With HSE06, we obtain for ordered YP0.75Sb0.25 (space group Cmmm) (at the lattice parameters of Y4As3Sb) a near-Fermi-level density of states (DOS, window half-width ≈ 0.2 eV) of 0.055 states/eV per atom.
Calculations on La3SeS2 (space group P-3m1) with optB88-vdW yield a near-Fermi-level density of states (DOS, window half-width ≈ 0.2 eV) of 0.634 states/eV per atom.
With SCAN+rVV10, we obtain for Ti4LiCu (space group Cmmm) a near-Fermi-level density of states (DOS, window half-width ≈ 0.2 eV) of 0.681 states/eV per atom.
With HSE06+D3(BJ), we obtain for ordered HfS0.5SeTe0.5 (space group P3m1) a near-Fermi-level density of states (DOS, window half-width ≈ 0.2 eV) of 0.140 states/eV per atom.